Computed values

formula & symmetry & method & calculated band gap [eV] \\
\hline
tetragonal PdSn$_{3}$P$_{4}$ & I$\bar{4}$2m, #121 & PBEsol+DMFT & 0.00 \\